Simulation summary

Compound; Case; Method; Remark; ¹¹⁵In quadrupolar coupling constant C_Q [MHz]; Electric field gradient asymmetry parameter
a-InGaZnO4 at a low density of 5.53 g/cm³; "In atom (bonded to 6 O; 3.50 Å from the defect) at an O vacancy (charge 0; the missing O was bonded to 3 In and 1 Ga; nearest metals In at 1.7 Å, Ga at 1.8 Å, In at 2.4 Å, In at 2.6 Å and Zn at 3.3 Å)"; r²SCAN; "such values missed their lab check, which had only other elements; a learned potential made the glass; the sign means little, as η is near 1"; -205; 0.96